Calculated properties

With DFT (LDA), we obtain for KNaMn2Fe2As4 (space group Cmm2) (remark: doubtful: it includes the strain energy of another functional's geometry) a mixing enthalpy with respect to Cmme KMnFeAs2 and Cmme NaMnFeAs2 of 9.468 meV per atom.